Relaxed structures from a DFT study of these cases:
- an O vacancy with added N near the interface of HfO2 on GaN(0001)
- an O vacancy near the interface of HfO2 on GaN(0001)

They can include metastable forms and reference structures, such as a clean host or a free molecule. Learned potentials proposed many of the starting structures, and made any amorphous part.

A periodic cell (Ga75H4Hf36N76O72, charge +1), relaxed in r2SCAN:
263
Lattice="11.4785 0 0 -0.4415 11.47 0 0.3635 -0.1144 23.3649" pbc="T T T"
N 6.69 0.398 0.086
N 8.931 2.58 0.076
N 5.756 3.318 0.079
N 2.551 3.945 0.113
N 10.966 4.703 0.148
N 4.89 6.333 0.07
N 1.799 6.995 0.088
N 10.211 7.857 0.097
N 0.975 10.224 0.101
N 0.544 1.556 0.186
N 6.965 8.609 0.199
N 4.141 9.309 0.201
N 7.995 5.606 0.27
N 9.305 10.903 0.328
N 3.655 0.937 0.391
Ga 4.356 4.524 0.724
Ga 0.532 8.402 0.7
Ga 8.775 9.064 0.739
Ga 8.456 0.82 0.783
Ga 10.725 2.889 0.833
Ga 7.518 3.763 0.791
Ga 1.248 5.24 0.796
Ga 9.819 6.084 0.831
Ga 5.819 10.058 0.843
Ga 2.775 10.56 0.78
Ga 5.373 1.585 0.909
Ga 2.228 2.168 0.898
Ga 6.62 6.836 0.942
Ga 3.517 7.555 0.867
Ga -0.363 11.356 0.995
N 8.459 0.751 2.749
N 4.44 4.559 2.712
N 0.504 8.376 2.697
N 8.868 9.122 2.727
N 5.372 1.525 2.827
N 2.262 2.241 2.832
N 10.67 2.991 2.791
N 7.566 3.803 2.755
N 1.352 5.305 2.755
N 9.771 6.091 2.779
N 6.654 6.843 2.844
N 3.569 7.597 2.794
N 5.815 9.961 2.795
N 2.72 10.645 2.763
N -0.382 11.398 2.886
Ga 6.707 0.257 3.44
Ga 3.602 0.961 3.419
Ga 8.894 2.523 3.414
Ga 5.79 3.323 3.407
Ga 2.692 4.047 3.403
Ga 11.079 4.793 3.416
Ga 8.014 5.579 3.431
Ga 4.881 6.319 3.432
Ga 1.789 7.091 3.401
Ga 10.215 7.884 3.389
Ga 7.12 8.653 3.422
Ga 4.05 9.397 3.406
Ga 0.974 10.122 3.431
Ga 9.299 10.901 3.416
Ga 0.498 1.734 3.469
N 6.708 0.238 5.378
N 3.613 0.987 5.366
N 0.504 1.759 5.406
N 8.902 2.529 5.373
N 5.808 3.312 5.356
N 2.714 4.069 5.36
N 11.095 4.822 5.378
N 8.018 5.599 5.378
N 4.915 6.353 5.378
N 1.817 7.113 5.362
N 10.22 7.889 5.359
N 7.136 8.649 5.378
N 4.053 9.4 5.364
N 0.96 10.155 5.382
N 9.328 10.926 5.364
Ga 8.471 0.738 6.016
Ga 5.384 1.516 5.986
Ga 2.288 2.272 5.977
Ga 10.664 3.044 6.033
Ga 7.579 3.813 5.995
Ga 4.482 4.573 6.006
Ga 1.383 5.333 6.011
Ga 9.783 6.111 6.02
Ga 6.685 6.871 6.018
Ga 3.585 7.628 6.006
Ga 0.499 8.381 6.026
Ga 8.899 9.157 6.035
Ga 5.814 9.924 6.011
Ga 2.729 10.674 6.001
Ga 11.097 11.431 6
N 11.549 -0.015 7.949
N 5.415 1.517 7.932
N 2.311 2.288 7.915
N 7.598 3.829 7.938
N 2.735 10.692 7.949
N 8.487 0.737 7.961
N 10.684 3.059 8.003
N 4.509 4.584 7.954
N 1.396 5.348 7.979
N 9.786 6.126 7.989
N 6.693 6.888 7.983
N 3.59 7.64 7.969
N 0.501 8.394 7.985
N 8.912 9.183 7.997
N 5.821 9.932 7.963
Ga 3.643 1.02 8.537
Ga 6.728 0.237 8.606
Ga 0.565 1.755 8.563
Ga 8.887 2.525 8.568
Ga 5.844 3.299 8.564
Ga 2.743 4.063 8.551
Ga 11.107 4.863 8.63
Ga 8.017 5.605 8.61
Ga 4.92 6.374 8.601
Ga 1.831 7.135 8.619
Ga 7.147 8.68 8.634
Ga 4.062 9.425 8.595
Ga 0.959 10.195 8.571
Ga 10.21 7.908 8.661
Ga 9.366 10.963 8.671
N 3.681 1.041 10.464
N 0.625 1.77 10.508
N 8.88 2.524 10.505
N 5.878 3.301 10.506
N 2.785 4.071 10.495
N 0.972 10.216 10.507
N 6.76 0.237 10.559
N 11.116 4.88 10.648
N 8.003 5.615 10.575
N 4.899 6.388 10.573
N 1.812 7.14 10.612
N 10.205 7.93 10.632
N 7.147 8.706 10.589
N 4.062 9.44 10.555
N 9.398 10.999 10.65
Ga 10.689 3.021 10.974
Ga 5.438 1.524 11.146
Ga 2.398 2.295 11.127
Ga 4.554 4.556 11.105
Ga 1.471 5.3 11.142
Ga 6.688 6.931 11.14
Ga 0.492 8.484 11.148
Ga 2.741 10.749 11.073
Ga 7.616 3.812 11.168
Ga 3.581 7.686 11.197
Ga 5.808 9.973 11.234
Ga 11.625 0.016 11.262
Ga 8.484 0.768 11.273
Ga 9.733 6.16 11.295
Ga 8.894 9.219 11.36
N 10.559 2.505 12.761
O 5.444 1.337 12.95
O 4.837 4.259 12.947
H 8.79 9.359 12.918
O 2.623 11.032 12.871
O 2.587 2.454 13.032
O 2.054 5.308 12.977
O 6.401 6.967 12.989
O 0.653 8.66 13.035
O 0.478 0.053 13.116
O 7.717 3.843 13.099
O 9.291 6.376 13.084
O 3.394 7.926 13.094
O 5.723 9.958 13.114
O 8.336 0.811 13.216
O 10.889 3.668 13.626
Hf 1.55 7.093 13.918
Hf 0.715 1.963 13.976
Hf 4.006 0.865 14.14
Hf 6.395 5.176 14.06
Hf 9.068 2.687 14.207
Hf 5.143 8.095 14.186
Hf 3.332 4.354 14.296
Hf 1.315 10.277 14.345
Hf 6.944 11.05 14.502
O 4.656 6.09 14.623
O 11.439 6.119 14.813
Hf 9.416 6.285 14.977
O 6.842 9.005 15.003
O 1.998 0.829 15.143
O 3.226 10.489 15.175
O 10.601 1.67 15.313
O 1.602 3.374 15.282
O 4.089 2.566 15.45
O 5.757 0.431 15.496
O 2.4 5.902 15.496
O 7.427 6.326 15.535
O 1.54 8.31 15.521
O 9.38 4.302 15.631
O 6.154 4.127 15.771
O -0.11 10.216 15.808
O 7.966 2.015 15.894
O 8.526 10.75 15.892
O 9.678 7.963 16.209
O 4.37 8.438 16.158
Hf 0.697 4.891 16.288
Hf 10.674 0.209 16.673
Hf 5.982 2.252 16.69
Hf 7.836 8.886 16.707
Hf 4.295 10.52 16.89
Hf 2.557 2.214 16.975
Hf 3.071 7.204 16.953
Hf -0.009 8.631 17.125
O 6.263 10.096 17.237
O 4.627 5.831 17.268
Hf 9.063 3.2 17.417
Hf 6.666 5.412 17.4
O 0.796 1.377 17.502
O 2.292 4.32 17.472
O 0.343 6.508 17.555
O 3.475 0.505 17.698
O 11.127 3.893 17.696
O 7.176 3.39 17.936
O 1.93 8.816 17.914
O 7.12 7.382 17.986
O 4.402 2.875 18.069
O 8.834 5.328 18.062
O 9.812 1.4 18.16
O 10.634 10.169 18.216
O 5.927 0.799 18.259
O 8.176 9.643 18.734
Hf 3.779 4.769 18.802
O 4.379 9.777 18.835
Hf 10.561 5.57 19.022
O 3.045 6.748 19.016
Hf 11.557 2.297 19.206
Hf 6.327 10.597 19.239
O 5.823 5.046 19.31
O 10.053 7.554 19.263
O 2.227 2.606 19.37
Hf 4.204 1.228 19.614
O 9.953 3.575 19.703
Hf 2.798 8.965 19.713
Hf 7.925 7.706 19.809
Hf 9.618 10.594 19.956
O 11.415 0.639 20.328
O 2.321 10.774 20.338
O 8.277 0.254 20.445
O 1.313 5.083 20.491
O 6.402 8.931 20.478
O 5.625 0.127 20.745
O 5.471 2.584 20.65
O 1.213 7.867 20.765
O 3.823 4.747 20.963
O 10.061 5.833 21.096
O 3.914 7.906 21.129
O 8.979 8.926 21.105
Hf 6.092 4.477 21.186
O 6.975 6.485 21.183
O 11.161 9.91 21.2
O 0.216 2.907 21.308
O 7.848 3.461 21.296
Hf 2.512 6.446 21.339
Hf 10.735 7.908 21.334
O 2.931 1.493 21.427
Hf 2.155 3.349 21.44
Hf 6.992 1.403 21.533
Hf 1.434 -0.031 21.657
Hf 9.941 3.859 21.732
Hf 5.71 8 22.096
H 8.252 5.73 22.644
H 3.989 0.923 22.738
H 9.762 10.775 22.681

A periodic cell (Ga75H4Hf36N76O72, net moment 1 μB), relaxed in r2SCAN:
263
Lattice="11.4785 0 0 -0.4415 11.47 0 0.3635 -0.1144 23.3649" pbc="T T T"
N 6.722 0.42 0.079
N 8.954 2.603 0.079
N 5.779 3.38 0.078
N 2.569 3.976 0.11
N 10.982 4.725 0.144
N 4.895 6.381 0.111
N 1.837 7.026 0.128
N 10.253 7.873 0.093
N 1.001 10.252 0.108
N 0.573 1.588 0.18
N 7.002 8.636 0.201
N 4.168 9.347 0.207
N 8.013 5.638 0.266
N 9.332 10.927 0.321
N 3.674 0.977 0.369
Ga 4.373 4.571 0.718
Ga 0.558 8.429 0.698
Ga 8.819 9.078 0.716
Ga 8.486 0.847 0.78
Ga 10.738 2.912 0.816
Ga 7.549 3.789 0.778
Ga 1.263 5.265 0.794
Ga 9.838 6.109 0.822
Ga 5.841 10.078 0.838
Ga 2.803 10.595 0.765
Ga 5.397 1.628 0.87
Ga 2.249 2.2 0.894
Ga 6.632 6.861 0.939
Ga 3.557 7.607 0.88
Ga -0.334 11.386 0.983
N 8.469 0.765 2.747
N 4.444 4.578 2.717
N 0.514 8.395 2.702
N 8.882 9.138 2.718
N 5.381 1.544 2.802
N 2.269 2.26 2.83
N 10.679 3.006 2.786
N 7.576 3.819 2.751
N 1.358 5.321 2.758
N 9.778 6.105 2.776
N 6.664 6.859 2.844
N 3.578 7.623 2.811
N 5.826 9.978 2.794
N 2.73 10.669 2.758
N -0.374 11.416 2.88
Ga 6.713 0.275 3.426
Ga 3.611 0.981 3.405
Ga 8.902 2.538 3.406
Ga 5.796 3.339 3.393
Ga 2.696 4.062 3.4
Ga 11.085 4.806 3.408
Ga 8.02 5.592 3.425
Ga 4.887 6.338 3.425
Ga 1.797 7.109 3.396
Ga 10.225 7.899 3.379
Ga 7.131 8.669 3.408
Ga 4.058 9.42 3.403
Ga 0.983 10.141 3.424
Ga 9.309 10.914 3.408
Ga 0.505 1.75 3.46
N 5.802 3.315 5.348
N 6.7 0.243 5.369
N 3.601 0.993 5.357
N 0.496 1.764 5.4
N 8.897 2.531 5.37
N 2.704 4.069 5.36
N 11.089 4.824 5.372
N 8.01 5.599 5.376
N 4.908 6.36 5.373
N 1.811 7.117 5.361
N 10.214 7.892 5.351
N 7.13 8.653 5.367
N 4.045 9.409 5.362
N 0.952 10.163 5.38
N 9.323 10.93 5.363
Ga 11.533 -0.03 5.996
Ga 8.46 0.742 6.011
Ga 5.37 1.516 5.97
Ga 2.275 2.273 5.98
Ga 10.657 3.047 6.027
Ga 7.572 3.811 5.991
Ga 4.472 4.578 5.991
Ga 1.376 5.337 6.005
Ga 9.777 6.112 6.006
Ga 6.676 6.876 6.007
Ga 3.579 7.633 6
Ga 0.492 8.386 6.018
Ga 8.889 9.155 6.022
Ga 5.807 9.925 6.002
Ga 2.721 10.68 5.998
N 11.53 -0.011 7.95
N 5.378 1.501 7.912
N 2.275 2.276 7.926
N 7.578 3.808 7.942
N 4.482 4.579 7.935
N 2.712 10.684 7.948
N 8.461 0.727 7.963
N 10.664 3.055 7.998
N 1.378 5.341 7.973
N 9.768 6.113 7.97
N 6.67 6.883 7.97
N 3.573 7.634 7.964
N 0.481 8.39 7.978
N 8.886 9.163 7.982
N 5.797 9.918 7.953
Ga 3.611 1.01 8.543
Ga 5.801 3.282 8.533
Ga 2.721 4.053 8.549
Ga 6.685 0.224 8.588
Ga 0.525 1.759 8.59
Ga 8.884 2.51 8.573
Ga 11.088 4.857 8.625
Ga 7.996 5.602 8.584
Ga 4.9 6.362 8.596
Ga 1.813 7.128 8.61
Ga 10.189 7.89 8.648
Ga 7.12 8.67 8.639
Ga 4.039 9.418 8.599
Ga 0.934 10.19 8.568
Ga 9.347 10.936 8.641
N 6.69 0.21 10.536
N 3.631 1.02 10.469
N 8.877 2.49 10.534
N 5.806 3.265 10.459
N 2.754 4.042 10.488
N 7.97 5.596 10.537
N 0.926 10.207 10.506
N 0.556 1.774 10.559
N 11.097 4.885 10.626
N 4.872 6.364 10.565
N 1.79 7.127 10.596
N 10.177 7.893 10.61
N 7.108 8.688 10.595
N 4.023 9.426 10.557
N 9.369 10.944 10.608
Ga 2.353 2.276 11.148
Ga 10.663 3.06 11.071
Ga 7.543 3.789 11.051
Ga 4.517 4.535 11.12
Ga 1.458 5.286 11.135
Ga 6.66 6.903 11.149
Ga 0.459 8.458 11.129
Ga 2.698 10.728 11.088
Ga 8.434 0.682 11.168
Ga 5.386 1.504 11.162
Ga 3.558 7.665 11.193
Ga 11.571 -0.005 11.254
Ga 9.694 6.132 11.296
Ga 5.764 9.951 11.278
Ga 8.87 9.171 11.354
N 10.598 2.845 12.931
O 7.482 3.681 12.925
O 4.796 4.231 12.945
O 2.053 5.263 12.949
H 8.85 9.253 12.905
O 2.482 11.041 12.871
O 5.365 1.294 12.966
O 2.511 2.396 13.047
O 6.402 6.911 12.993
O 0.621 8.633 13.006
O 0.31 0.114 13.13
O 8.297 0.599 13.101
O 9.254 6.231 13.076
O 3.379 7.871 13.08
O 5.627 9.933 13.141
Hf 8.745 2.465 13.92
Hf 1.53 7.042 13.891
Hf 0.71 1.919 14.04
Hf 6.428 5.116 14.09
Hf 3.929 0.823 14.175
Hf 5.125 8.048 14.186
Hf 3.34 4.333 14.336
Hf 1.243 10.187 14.355
O 4.698 6.037 14.621
Hf 6.884 11.068 14.648
O 11.442 5.978 14.691
Hf 9.436 6.181 15.015
O 6.819 8.993 14.977
O 8.991 4.091 15.053
O 1.917 0.787 15.189
O 1.494 3.407 15.231
O 3.111 10.416 15.15
O 10.463 1.818 15.415
O 2.416 5.907 15.428
O 3.987 2.537 15.463
O 1.458 8.277 15.479
O 5.565 0.386 15.553
O 7.748 1.678 15.552
O 7.443 6.314 15.579
O 6.053 4.088 15.775
O -0.142 10.164 15.812
O 8.555 10.707 15.877
O 4.307 8.365 16.126
O 9.703 7.936 16.232
Hf 0.699 4.951 16.343
Hf 10.707 0.166 16.697
Hf 6.009 2.218 16.711
Hf 7.839 8.827 16.657
Hf 9.387 3.121 16.918
O 9.989 5.256 16.866
Hf 4.197 10.379 16.859
Hf 2.997 7.113 17.007
Hf 2.529 2.209 17.057
O 6.244 10.168 17.126
Hf 0.006 8.585 17.188
O 4.668 5.844 17.31
O 2.43 4.357 17.385
Hf 6.694 5.448 17.427
O 0.733 6.597 17.524
O 0.85 1.196 17.565
O 7.552 3.441 17.589
O 11.392 3.6 17.628
O 3.562 0.508 17.709
O 6.906 7.496 17.913
O 2.076 8.904 17.856
O 9.806 1.421 18.072
O 4.433 2.826 18.108
O 10.661 10.192 18.216
O 6.127 0.92 18.359
O 8.214 9.576 18.661
Hf 3.838 4.729 18.809
O 8.424 5.788 18.823
O 4.441 9.827 18.849
Hf 10.397 5.611 18.869
O 3.09 6.724 19.071
O 10.422 7.644 19.123
Hf 11.536 2.253 19.208
Hf 6.393 10.567 19.159
O 2.15 2.698 19.328
O 5.88 4.842 19.255
Hf 4.324 1.142 19.631
O 10.067 3.709 19.644
Hf 7.931 7.585 19.715
Hf 2.862 8.931 19.712
Hf 9.654 10.479 19.961
O 11.401 0.569 20.341
O 2.355 10.729 20.348
O 8.363 0.163 20.435
O 6.454 8.919 20.435
O 5.712 0.05 20.744
O 5.54 2.503 20.701
O 1.373 5.117 20.713
O 1.355 7.893 20.831
O 3.911 4.705 20.963
O 9.046 8.749 21.009
O 10.066 5.895 21.076
O 4.005 7.927 21.125
Hf 6.159 4.408 21.169
O 6.902 6.459 21.177
O 11.182 9.86 21.242
O 2.962 1.485 21.347
O 11.683 2.865 21.296
O 7.931 3.411 21.272
Hf 10.847 7.83 21.299
Hf 2.148 3.346 21.438
Hf 2.641 6.44 21.417
Hf 7.091 1.331 21.494
Hf 1.453 -0.058 21.624
Hf 9.988 3.921 21.676
Hf 5.789 8.026 22.055
H 8.274 5.761 22.64
H 3.989 0.966 22.716
H 9.798 10.82 22.674

A periodic cell (Ga75H4Hf36N76O72, charge +2, net moment 1 μB), relaxed in r2SCAN:
263
Lattice="11.4785 0 0 -0.4415 11.47 0 0.3635 -0.1144 23.3649" pbc="T T T"
N 6.691 0.399 0.085
N 8.928 2.583 0.067
N 5.756 3.318 0.075
N 2.547 3.946 0.109
N 10.965 4.707 0.138
N 4.893 6.326 0.057
N 1.798 6.997 0.086
N 10.215 7.862 0.104
N 0.975 10.228 0.099
N 0.544 1.558 0.175
N 6.967 8.607 0.192
N 4.144 9.308 0.192
N 8 5.605 0.265
N 9.304 10.906 0.331
N 3.654 0.939 0.384
Ga 4.354 4.521 0.725
Ga 0.536 8.407 0.706
Ga 8.775 9.067 0.745
Ga 8.456 0.822 0.784
Ga 10.723 2.891 0.827
Ga 7.517 3.764 0.793
Ga 1.248 5.242 0.798
Ga 9.821 6.087 0.833
Ga 5.821 10.056 0.84
Ga 2.778 10.56 0.775
Ga 5.373 1.584 0.91
Ga 2.228 2.168 0.896
Ga 6.622 6.835 0.939
Ga 3.522 7.555 0.861
Ga -0.364 11.358 0.996
N 8.463 0.752 2.75
N 4.444 4.557 2.711
N 0.509 8.376 2.699
N 8.872 9.122 2.73
N 5.376 1.524 2.826
N 2.265 2.239 2.83
N 10.674 2.99 2.787
N 7.57 3.801 2.755
N 1.356 5.304 2.755
N 9.774 6.09 2.78
N 6.658 6.841 2.841
N 3.575 7.595 2.788
N 5.82 9.96 2.792
N 2.726 10.644 2.759
N -0.378 11.399 2.886
Ga 6.711 0.255 3.439
Ga 3.606 0.959 3.417
Ga 8.899 2.523 3.415
Ga 5.795 3.321 3.408
Ga 2.696 4.044 3.401
Ga 11.083 4.792 3.416
Ga 8.017 5.578 3.431
Ga 4.886 6.317 3.43
Ga 1.796 7.091 3.398
Ga 10.22 7.884 3.387
Ga 7.122 8.651 3.422
Ga 4.056 9.396 3.402
Ga 0.98 10.123 3.43
Ga 9.302 10.902 3.417
Ga 0.502 1.734 3.469
N 6.716 0.235 5.38
N 3.622 0.984 5.366
N 0.511 1.757 5.409
N 8.911 2.528 5.378
N 5.818 3.309 5.359
N 2.724 4.065 5.36
N 11.102 4.819 5.381
N 8.023 5.595 5.38
N 4.922 6.35 5.378
N 1.826 7.112 5.359
N 10.226 7.887 5.358
N 7.142 8.645 5.379
N 4.061 9.397 5.361
N 0.967 10.153 5.382
N 9.334 10.925 5.368
Ga 8.477 0.738 6.018
Ga 5.393 1.512 5.986
Ga 2.298 2.268 5.974
Ga 10.672 3.042 6.034
Ga 7.588 3.81 5.999
Ga 4.492 4.569 6.003
Ga 1.394 5.332 6.002
Ga 9.788 6.11 6.015
Ga 6.692 6.868 6.018
Ga 3.595 7.625 6.002
Ga 0.506 8.378 6.02
Ga 8.905 9.153 6.031
Ga 5.822 9.921 6.011
Ga 2.738 10.67 5.997
Ga 11.104 11.428 5.997
N 5.427 1.512 7.936
N 2.324 2.281 7.917
N 2.746 10.686 7.947
N 11.557 -0.022 7.952
N 8.497 0.738 7.97
N 10.698 3.056 8.018
N 7.612 3.821 7.951
N 4.524 4.578 7.955
N 1.412 5.346 7.974
N 9.791 6.124 7.987
N 6.703 6.881 7.986
N 3.602 7.636 7.968
N 0.509 8.387 7.983
N 8.918 9.178 7.996
N 5.831 9.928 7.966
Ga 3.657 1.01 8.534
Ga 0.581 1.745 8.549
Ga 2.756 4.06 8.542
Ga 6.737 0.231 8.608
Ga 8.901 2.52 8.575
Ga 5.855 3.293 8.567
Ga 11.122 4.875 8.611
Ga 8.026 5.601 8.613
Ga 4.929 6.369 8.6
Ga 1.844 7.133 8.611
Ga 7.155 8.673 8.634
Ga 4.072 9.42 8.594
Ga 0.972 10.186 8.56
Ga 10.217 7.905 8.656
Ga 9.37 10.954 8.665
N 3.697 1.028 10.466
N 0.642 1.756 10.516
N 8.913 2.519 10.545
N 5.895 3.291 10.514
N 2.798 4.063 10.489
N 0.985 10.205 10.501
N 6.775 0.231 10.567
N 11.136 4.891 10.633
N 8.013 5.606 10.583
N 4.906 6.38 10.576
N 1.826 7.139 10.608
N 10.212 7.924 10.632
N 7.154 8.697 10.592
N 4.07 9.434 10.559
N 9.4 10.988 10.648
Ga 10.742 3.031 10.898
Ga 5.452 1.514 11.148
Ga 2.422 2.288 11.111
Ga 4.566 4.549 11.104
Ga 1.492 5.302 11.127
Ga 6.694 6.923 11.145
Ga 0.501 8.473 11.138
Ga 2.75 10.739 11.079
Ga 11.629 -0.009 11.222
Ga 7.628 3.808 11.184
Ga 3.591 7.681 11.199
Ga 5.816 9.963 11.235
Ga 8.494 0.753 11.289
Ga 9.74 6.158 11.296
Ga 8.899 9.206 11.361
N 10.497 2.69 12.761
O 4.824 4.244 12.95
H 8.796 9.351 12.92
O 2.593 11.031 12.879
O 5.451 1.315 12.955
O 2.586 2.433 13.021
O 2.043 5.291 12.972
O 6.398 6.956 12.995
O 0.651 8.656 13.031
O 0.441 0.069 13.091
O 7.706 3.816 13.121
O 9.295 6.353 13.092
O 3.384 7.917 13.1
O 5.71 9.947 13.119
O 8.336 0.806 13.24
O 10.731 3.762 13.548
Hf 1.535 7.072 13.909
Hf 0.777 1.872 13.967
Hf 4.014 0.851 14.14
Hf 6.384 5.165 14.062
Hf 5.136 8.081 14.191
Hf 8.982 2.655 14.295
Hf 3.327 4.353 14.303
Hf 1.318 10.222 14.357
Hf 6.92 11.03 14.507
O 4.648 6.078 14.621
O 11.426 6.101 14.812
Hf 9.403 6.281 14.989
O 6.834 8.993 15.01
O 1.975 0.819 15.134
O 10.61 1.667 15.228
O 1.542 3.377 15.233
O 3.202 10.492 15.189
O 5.74 0.429 15.502
O 4.05 2.553 15.451
O 2.393 5.91 15.484
O 7.417 6.308 15.538
O 1.524 8.312 15.508
O 9.357 4.289 15.679
O 6.129 4.115 15.771
O -0.113 10.23 15.807
O 7.948 1.998 15.935
O 8.519 10.755 15.884
O 9.674 7.963 16.208
O 4.353 8.44 16.156
Hf 0.7 4.898 16.295
Hf 10.654 0.228 16.663
Hf 5.959 2.252 16.717
Hf 7.835 8.894 16.716
Hf 4.284 10.515 16.904
Hf 2.549 2.223 17
Hf 3.042 7.214 16.956
Hf -0.029 8.643 17.15
O 6.257 10.102 17.237
O 4.615 5.844 17.265
O 2.313 4.318 17.433
Hf 6.634 5.429 17.403
O 0.775 1.399 17.476
Hf 9.052 3.263 17.511
O 0.382 6.529 17.546
O 3.466 0.515 17.705
O 11.14 3.929 17.721
O 7.146 3.42 17.946
O 1.925 8.843 17.91
O 7.111 7.389 17.98
O 9.805 1.43 18.143
O 4.393 2.877 18.083
O 8.84 5.367 18.122
O 10.614 10.209 18.2
O 5.922 0.798 18.268
O 8.178 9.639 18.731
Hf 3.77 4.779 18.807
O 4.377 9.78 18.842
Hf 10.612 5.602 19.047
O 3.026 6.753 19.009
Hf 11.546 2.301 19.208
O 10.115 7.594 19.234
Hf 6.329 10.587 19.247
O 5.793 5.059 19.32
O 2.195 2.63 19.354
Hf 4.207 1.22 19.634
O 9.933 3.58 19.695
Hf 2.79 8.973 19.72
Hf 7.947 7.677 19.802
Hf 9.61 10.594 19.96
O 11.415 0.639 20.318
O 2.332 10.787 20.35
O 8.278 0.252 20.443
O 1.267 5.111 20.476
O 6.412 8.906 20.459
O 5.465 2.583 20.659
O 5.629 0.122 20.751
O 1.217 7.889 20.771
O 3.788 4.747 20.958
O 10.033 5.864 21.084
O 3.912 7.901 21.122
O 8.978 8.91 21.094
Hf 6.084 4.48 21.201
O 6.982 6.473 21.178
O 11.151 9.923 21.209
O 11.671 2.917 21.3
O 7.839 3.469 21.291
Hf 2.501 6.454 21.342
O 2.917 1.517 21.415
Hf 2.132 3.361 21.444
Hf 10.741 7.923 21.351
Hf 6.993 1.406 21.54
Hf 1.43 -0.023 21.665
Hf 9.923 3.872 21.735
Hf 5.715 7.996 22.088
H 8.252 5.736 22.641
H 3.995 0.928 22.732
H 9.762 10.779 22.684
